NiTi martensite
functional: DFT-r2SCAN
DOS within ~0.2 eV of E$_{F}$: 0.502 states/eV per atom
mean magnitude of the group velocity on the Fermi surface: 2.706 10⁵ m/s

Ti$_{3}$Fe$_{3}$Ir$_{3}$InGa$_{2}$ (space group Imm2)
functional: AM05
DOS within ~0.4 eV of E$_{F}$: 0.398 states/eV per atom

WPt$_{5}$ (space group P2/m)
functional: HSEsol
DOS within ~0.4 eV of E$_{F}$: 0.600 states/eV per atom

magnesium cyanamide (space group R-3m)
functional: DFT-PBEsol
conduction-band effective mass: 0.95 m_0

TaSnSe$_{2}$ (space group P-6m2), [1-100] axis strained by -2.25%, remaining dimensions unchanged
functional: DFT (LDA)
DOS within ~0.2 eV of E$_{F}$: 0.408 states/eV per atom
mean magnitude of the group velocity on the Fermi surface: 5.084 10⁵ m/s

InGaAl2SbAs3 (space group #8)
functional: DFT-PBEsol
remark: doubtful: the gap is so narrow that the bands may be inverted
m$_{h}$* (harmonic average over directions): 0.078 m_0

YGaSe$_{3}$ (space group R3m)
functional: SCAN0
calculated smallest valence-to-conduction band gap at the same k-point: 2.020 eV

BaPdBiO$_{6}$ (space group P312)
functional: SevenNet-0 (machine-learned potential)
elastic tensor component C$_{44}$: 30.39 GPa
isotropic Poisson ratio (VRH): 0.334
polycrystalline P-wave velocity: 4.419 km/s
transverse acoustic velocity v$_{T}$ in polycrystalline form: 2.204 km/s
θ$_{D}$^el: 286.5 K

La$_{2}$PdZnAs$_{2}$O$_{2}$ (space group P-4m2), biaxially strained by +0.8% in the (110) plane
functional: DFT-PBEsol
calculated VBM–CBM gap: 0.00 eV

SrRuIrGa$_{2}$ (space group I-4m2)
functional: PET-OMat-S (machine-learned potential)
formation enthalpy: -0.37 eV/atom

HfScCu (space group P4/nmm), on the lattice of HfTiCu
functional: DFT-r2SCAN
spin polarization near the Fermi level: -5.81 %

Ba$_{2}$Ga$_{4}$Se$_{3}$STe$_{4}$ (space group Pm)
functional: DFT-r2SCAN
crystal density: 4.836 g/cm^3
nearest-neighbor distance averaged over all atoms: 2.601 Å
a: 6.554 Å
b: 11.74 Å
unit-cell parameter c: 6.765 Å
conventional-cell β: 118.4 °